DFT results

[LDA] TiVGe(101) surface in P4/nmm, 9.5 Å thick layer (remark: doubtful: it includes the strain energy of another functional's geometry): surface energy = 2.92 J/m²
[vdW-DF2] Cd2ZnS2Te(11-20) surface in P3m1, 6.2 Å thick layer (remark: doubtful: it includes the strain energy of another functional's geometry): surface energy = 0.24 J/m²
[GAM] WMo2O6(100) surface in P4_2/mnm, 4.9 Å thick layer (remark: doubtful: it includes the strain energy of another functional's geometry): surface energy = 1.12 J/m²
[vdW-DF-C09] AgAuAl2O4(11-20) surface in P-6m2, 7.2 Å thick layer (remark: doubtful: it includes the strain energy of another functional's geometry): surface energy = 1.85 J/m²
[PBEsol] Ni3GeSi2 in P21/m, (001) surface, 7.9 Å film: surface energy = 1.95 J/m²
[r²SCAN] Sr2SnSb2(100) surface in P4/mbm, 16.4 Å thick layer: surface energy = 0.34 J/m²
[PBEsol+SOC] LaCrS3(001) surface in Pnma, 6.5 Å thick layer (remark: doubtful: it includes the strain energy of another functional's geometry): surface energy = 0.87 J/m²
[PBEsol] ZrTaAlC(10-10) surface in P6_3mc, 13.7 Å thick layer: surface energy = 2.86 J/m²
[PET-OMat-S (machine-learned potential)] MgPtPd4(100) surface in Cmmm, 3.9 Å thick layer: surface energy = 1.49 J/m²
[optB86b-vdW] ScNbSi in P4/nmm, (100) surface, 3.8 Å film (remark: doubtful: it includes the strain energy of another functional's geometry): surface energy = 2.04 J/m²
[HSE06] CaTi2Ir3(101) surface in P4/mmm, 8.7 Å thick layer (remark: doubtful: it includes the strain energy of another functional's geometry): surface energy = 2.30 J/m²
[MACE-MPA-0 (machine-learned potential)] TaRuO4(110) surface in I4_1md, 7.2 Å thick layer: surface energy = 1.11 J/m²
[HSE06] TiRh3(111) surface in Pm-3m, 6.6 Å thick layer (remark: doubtful: it includes the strain energy of another functional's geometry): surface energy = 2.41 J/m²
[MACE-MPA-0 (machine-learned potential)] Ti6Pb2O(10-10) surface in P-3m1, 5.1 Å thick layer: surface energy = 1.18 J/m²
[PBEsol] Zr5Fe4Rh(110) surface in P4/mmm, 6.7 Å thick layer: surface energy = 2.13 J/m²
[PET-OMat-S (machine-learned potential)] γ-nickel(111) surface, 12.0 Å thick layer: surface energy = 2.05 J/m² [measured: Ni (Fm-3m): mean surface energy = 1.94 J/m² (at melting point, in vacuum, zero creep)]
[PBEsol] Ba4Zn2In(10-11) surface in R-3m, 4.9 Å thick layer: surface energy = 0.43 J/m²
[PET-OMAD-S (machine-learned potential)] ZnHfN2 in R-3m, (11-20) surface, 6.6 Å film: surface energy = 1.21 J/m²
[r²SCAN] CdHgSSe(11-20) surface in P3m1, 4.2 Å thick layer: surface energy = 0.23 J/m²
[MACE-MPA-0 (machine-learned potential)] AuAl8(110) surface in I4/mmm, 12.0 Å thick layer: surface energy = 0.93 J/m²
[PBEsol] epsilon-dititanium nitride(110) surface in P4_2/mnm, 6.9 Å thick layer: surface energy = 2.68 J/m²
[HSE06] Sr2Zr2Sb2OF2(100) surface in I4/mmm, 8.6 Å thick layer (remark: doubtful: it includes the strain energy of another functional's geometry): surface energy = 0.97 J/m²
[PBEsol] W5Ag3(100) surface in Immm, 8.3 Å thick layer: surface energy = 2.71 J/m²
[PBEsol] TiRhAs in P-62m, (10-10) surface, 11.1 Å film: surface energy = 2.17 J/m²
[r²SCAN] RhPSe in P213, (001) surface, 11.6 Å film: surface energy = 1.18 J/m²
[HSE06] LaNiSi2 in R-3m, (11-20) surface, 5.9 Å film (remark: doubtful: it includes the strain energy of another functional's geometry): surface energy = 1.29 J/m²
[HSE06] Nb2VMo(110) surface in Fm-3m, 11.2 Å thick layer (remark: doubtful: it includes the strain energy of another functional's geometry): surface energy = 2.59 J/m²
[vdW-DF-C09] MoRuGe4 in P21/m, (010) surface, 5.2 Å film (remark: doubtful: it includes the strain energy of another functional's geometry): surface energy = 1.67 J/m²
[PBEsol] Nb2WMo4 in Fmm2, (100) surface, 6.3 Å film: surface energy = 3.58 J/m²
[r²SCAN] Sn3SeTe2(11-20) surface in P-3m1, 6.5 Å thick layer: surface energy = 0.45 J/m²
[r²SCAN] Ba2NiCu(11-20) surface in R3m, 8.6 Å thick layer: surface energy = 0.53 J/m²
[SevenNet-0 (machine-learned potential)] BaMn2Bi2 in I4/mmm, (101) surface, 8.6 Å film (remark: not the ground state): surface energy = 0.43 J/m²